Simulation summary

crystal	space group	system	functional	remark	result
BN	F-43m	cleavage on the (111) plane, cut between atomic planes 1.56 Å apart, with B outermost on one side and N on the other	r2SCAN	-	unrelaxed separation energy at an opening displacement of 1.05 Å 8.656 J m⁻²; unrelaxed separation energy at an opening displacement of 1.4 Å 10.563 J m⁻²; unrelaxed separation energy at an opening displacement of 1.9 Å 11.970 J m⁻²; unrelaxed separation energy at an opening displacement of 2.6 Å 12.854 J m⁻²; unrelaxed separation energy at an opening displacement of 3.6 Å 13.136 J m⁻²
Mo	Im-3m, no. 229	cleavage along a (100) plane decorated with H interstitials, Γ_H = 2.52 nm⁻² (1 per 4 primitive 2D cells), cell charge q = 0, cleaved between atomic planes spaced by 1.58 Å	r2SCAN	r2SCAN probably overstates the clean faces' magnetism	unrelaxed separation energy at an opening displacement of 0.25 Å 0.398 J m⁻²; unrelaxed separation energy at an opening displacement of 0.45 Å 1.071 J m⁻²; unrelaxed separation energy at an opening displacement of 0.65 Å 1.852 J m⁻²; unrelaxed separation energy at an opening displacement of 0.9 Å 2.830 J m⁻²; unrelaxed separation energy at an opening displacement of 1.4 Å 4.445 J m⁻²; unrelaxed separation energy at an opening displacement of 2.2 Å 5.883 J m⁻²
InP	F-43m	cleavage on the (100) plane, cut between atomic planes 1.48 Å apart, with P outermost on one side and In on the other	r2SCAN	may depend on the slab's thickness	rigid separation energy in the large-separation limit 3.592 J m⁻²
Mo1 Si2	I4/mmm, no. 139	cleavage along a (001) plane doped with Ti at Mo sites, C11b structure, 2.44 Ti per nm² or 1 per 4 primitive cells of the plane, charge-neutral cell, cleaved between atomic planes 1.33 Å apart, Si-terminated on both sides	r2SCAN	-	unrelaxed separation energy at an opening displacement of 0.25 Å 0.385 J m⁻²; unrelaxed separation energy at an opening displacement of 0.45 Å 0.990 J m⁻²; unrelaxed separation energy at an opening displacement of 0.57 Å 1.392 J m⁻²; unrelaxed separation energy at an opening displacement of 0.65 Å 1.661 J m⁻²; unrelaxed separation energy at an opening displacement of 0.9 Å 2.465 J m⁻²; unrelaxed separation energy at an opening displacement of 1.4 Å 3.685 J m⁻²
SiO2	P3121	cleavage on the (01-11) plane, α-quartz structure, cut between atomic planes 0.94 Å apart, with O outermost on both sides	r2SCAN	the indices depend on the axes' setting, which may be turned 180° about c from the usual one	unrelaxed separation energy at an opening displacement of 1.4 Å 4.716 J m⁻²; unrelaxed separation energy at an opening displacement of 1.9 Å 5.375 J m⁻²; unrelaxed separation energy at an opening displacement of 2.6 Å 5.692 J m⁻²; unrelaxed separation energy at an opening displacement of 3.6 Å 5.806 J m⁻²; rigid separation energy in the large-separation limit 5.826 J m⁻²
Ir	Fm-3m, no. 225	cleavage along a (111) plane doped with Cd at Ir sites, Γ_Cd = 3.91 nm⁻² (1 per 4 primitive 2D cells), cell charge q = 0, cleaved between atomic planes spaced by 2.22 Å	r2SCAN	-	rigid separation energy in the large-separation limit 4.635 J m⁻²
Ru	P6_3/mmc, no. 194	cleavage along a (0001) plane doped with Ge at Ru sites, Γ_Ge = 3.95 nm⁻² (1 per 4 primitive 2D cells), cell charge q = 0, cleaved between atomic planes spaced by 2.13 Å	r2SCAN	r2SCAN probably overstates the clean faces' magnetism	rigid separation energy in the large-separation limit 4.844 J m⁻²
CoSi2	Fm-3m	cleavage through a sheet of Ga on Si sites in the (111) plane, fluorite-type structure, 2.05 Ga per nm² or 1 per 4 primitive cells of the plane, neutral cell, cut between atomic planes 1.53 Å apart, with Si outermost on both sides	r2SCAN	-	unrelaxed separation energy at an opening displacement of 0.25 Å 0.385 J m⁻²; unrelaxed separation energy at an opening displacement of 0.45 Å 0.943 J m⁻²; unrelaxed separation energy at an opening displacement of 0.65 Å 1.490 J m⁻²; unrelaxed separation energy at an opening displacement of 0.9 Å 2.070 J m⁻²; unrelaxed separation energy at an opening displacement of 1.4 Å 2.796 J m⁻²; unrelaxed separation energy at an opening displacement of 2.2 Å 3.154 J m⁻²
Mg1 O1	Fm-3m, no. 225	mode I cleavage on (111), cleaved between atomic layers 1.21 Å apart, one surface O-terminated and the other Mg-terminated	r2SCAN	may depend on the slab's thickness	rigid separation energy in the large-separation limit 12.506 J m⁻²
Si	Fd-3m, no. 227	cleavage along a (111) plane doped with P at Si sites, P coverage of the plane 7.8 atoms nm⁻² or 1 per primitive 1×1 cell, no net cell charge, cleavage through a 2.36 Å interlayer gap	r2SCAN	-	unrelaxed separation energy at an opening displacement of 0.25 Å 0.279 J m⁻²; unrelaxed separation energy at an opening displacement of 0.33 Å 0.421 J m⁻²; unrelaxed separation energy at an opening displacement of 0.45 Å 0.629 J m⁻²; unrelaxed separation energy at an opening displacement of 0.65 Å 0.879 J m⁻²; unrelaxed separation energy at an opening displacement of 0.9 Å 1.085 J m⁻²; unrelaxed separation energy at an opening displacement of 1.4 Å 1.295 J m⁻²
Si2 Zr1	Cmcm, no. 63	mode I cleavage on (010), C49 structure, axes c < a < b, cut between atomic planes 1.53 Å apart, with Si outermost on both sides	r2SCAN	-	unrelaxed separation energy at an opening displacement of 0.15 Å 0.108 J m⁻²; unrelaxed separation energy at an opening displacement of 0.3 Å 0.391 J m⁻²; unrelaxed separation energy at an opening displacement of 0.45 Å 0.779 J m⁻²; unrelaxed separation energy at an opening displacement of 0.6 Å 1.210 J m⁻²; unrelaxed separation energy at an opening displacement of 0.8 Å 1.783 J m⁻²; unrelaxed separation energy at an opening displacement of 1.05 Å 2.418 J m⁻²
Li1 Nb1 O3	R3c, no. 161	mode I cleavage on (10-11), LiNbO3-type structure, corrugated cut with sides interlocking by 0.60 Å, O outermost on both sides	r2SCAN	may depend on the slab's thickness; this cut was chosen for its relaxed work, and a flat one may break fewer bonds	rigid separation energy in the large-separation limit 4.660 J m⁻²